Simulation summary

Compound & Space group & Functional & Result & measured \\
\hline
HgCl3 & C2 & DD-r²SCANH & computed band gap 5.02 eV & - \\
germanium disulphide (GeS2) & Pna21 & r²SCAN & lowest optical phonon at the zone centre (negative if imaginary) 69.53 cm⁻¹; mean electronic relative permittivity 5.467; long-wavelength refractive index (mean over directions) 2.338 & GeS2 (amorphous): refractive index 2.2 (at 589 nm) \\
1T-tantalum(IV) selenide & - & HSEsol & computed band gap 0.00 eV & TaSe2 (phase not stated): band gap 0 eV (a metal, no gap) \\
LaGe2TaO8 & I-4m2 & PET-OMat-S (machine-learned potential) & bulk modulus 169 GPa & - \\